compound	system	method	remark	In 3d XPS binding energy shift vs. the mean over In atoms in the defect-free film [eV]
InGaZnO4 (amorphous, quench rate = 270 K/ps)	In atom (with a share of the trapped electrons; neighbours O at 2.22, 2.25, 2.25, 2.28 and 2.30 Å; nearest metal Ga at 2.92 Å; 1.92 Å from the defect) at an O vacancy (charge 0; the missing O was bonded to 1 In, 1 Ga and 2 Zn; nearest metals Ga at 1.5 Å, In at 1.9 Å, Zn at 2.2 Å, Zn at 2.5 Å and In at 3.5 Å)	LAK ΔSCF on r2SCAN geometries	not checked against measurements; a learned potential made the glass	-0.14